Task: estimate the DFT (LDA) result for Sc2MnSiN4 (space group P-6m2) (remark: doubtful: it includes the strain energy of another functional's geometry).
Answer: formation energy -1.12 eV per atom